Sr3Au8Sn3 (space group Pnnm) / DFT (r2SCAN) / width of the energy window where the principal components of Re ε differ in sign 0.00 eV / C*ab 5.1 / L* colour parameter 82 / a* 0.00 / b* (yellowness/blueness) 5 / smallest eigenvalue of the plasma frequency tensor 2.07 eV
Ni₄SiB (space group P2₁/m, monoclinic) / DFT (r2SCAN) / width of the energy window where the principal components of Re ε differ in sign 0.00 eV / C*ab 2 / L* colour parameter 78 / a* 1 / b* (yellowness/blueness) 1 / smallest eigenvalue of the plasma frequency tensor 2.75 eV